DFT results

compound, case, method, remark, result
clean Cu(100), "ordered monolayer of the carboxylic acid C13H23F3O2 (R-COOH → RCOO* + ½ H2, R = 12,12,12-trifluorododecyl), 4.51 molecules per square nanometre, with 2 in the computational cell", BEEF-vdW on rev-vdW-DF2 geometries, this kind of calculation missed its lab check; such changes were mostly too negative, WF shift vs. uncoated substrate 0.78 eV
"t-HfO2 (112) slab in vacuum (P42/nmc, 8 cation layers)", "HCl adsorbed on both surfaces at 3 per 36 Å² each, indexed to lattice parameters 3.6, 3.6 and 5.2 Å", r²SCAN+rVV10, not checked against measurements; it may have no barrier to the lower form; only metastable, surface excess stress parallel to the cell edge of length 5.04 Å (positive values indicate tension) -2.35 N/m; shear surface stress along the 5.04 Å cell edge (absolute value) 0.55 N/m